First-principles data

crystal	symmetry	case	theory	result	measured
Ga2Al2NP3	Cm	(010) surface, 5.5 Å film	HSE06	calculated Eg^dir 1.336 eV	-
trigonal Sb₂Sc₆W	P31m, no. 157	-	r²SCAN	lattice constant a 7.607 Å; unit-cell parameter c 4.122 Å	-
RbClF	I4/mmm	(110) surface, 8.4 Å film	r²SCAN	E_surf 0.1 J/m2	-
Ti₃W₂Zn	-	(110) film, ~9 Å thick, outermost Ti replaced by Zr	HSEsol	work function 4.4 eV	-
rhombohedral IrNi	R3̄m, no. 166	Au_{Ni} defect, 1/16 substitution	PBEsol	energy of substitution 0.9 eV	-
rhombohedral I₆Na₂U	R3̄, no. 148	sheet, 1L	HSEsol	calculated Eg 2.7 eV	-
Ta2Mo	C2/m	-	r²SCAN	lattice constant a 9.817 Å; lattice parameter b 4.542 Å; unit-cell parameter c 5.610 Å; density 14.79 g/cm3; average nearest-neighbour interatomic distance 2.756 Å; β (conventional cell) 124.7 deg	-
hexagonal Ga₂Ni₃Sc(101̄0)	P6₃/mmc, no. 194	10.5 Å thick	HSE06	calculated Eg 0.0 eV	-
orthorhombic LaMg₂Y₂(001)	Cmcm, no. 63	5.5 Å thick	vdW-DF-C09	work function 2.7 eV	-
CsKSeF6	P312	neutral K interstitial, 27-atom cell	MS-PBEl	calculated max. energy gap near EF 3.388 eV; calculated E_gap (HOMO-LUMO) 0.000 eV	-
tetragonal AlLa₅Mg₄(110)	P4/mmm, no. 123	10.9 Å thick	BLYP	density of states within about 0.2 eV of the Fermi energy 1.006 states/eV per atom	-
CoNbGe2	P4/nmm	(100) surface, 5.5 Å film	PBEsol	density of states within about 0.2 eV of the Fermi energy 0.770 states/eV per atom	-
3C-Ag(311)	-	7.3 Å thick	r²SCAN	work function 4.1 eV	Ag (Fm-3m): work function = 4.74 eV
CeCr2CSi2	P4/mmm	neutral Si-on-C antisite, 24-atom cell	r²SCAN	density of states within about 0.4 eV of the Fermi energy 1.058 states/eV per atom	-
Ca3Y	P4/nmm	(110) surface, 8.0 Å film	PBEsol	work function 2.8 eV	-
monoclinic Hf₃S₈Sn	P2/m, no. 10	-	HISS	calculated Eg 1.7 eV	-